Task: estimate the r²SCAN result for the Niᵢ defect in α-germanium (at the measured lattice, charge 0, atom: Ge with 1 Ni at 2.40 Å and 4 Ge at 2.44 to 2.51 Å, 2.4 Å from the defect).
Answer: Ge Bader charge q (ground state) -0.03 e and defect-induced change in the Bader charge on germanium -0.03 e